Calculated properties

monoclinic Ta2NbSbO10 in Cm, no. 8, neutral vacancy on the oxygen sublattice (V_O) (site 1 of 8), vs. pure elements, 28 atoms/cell by MACE-MPA-0+D3(BJ) (machine-learned potential) → E_form 2.32 eV